Computed values

ZnNiP (P4/nmm)
functional: PET-OMat-S (machine-learned potential)
bulk modulus B: 120 GPa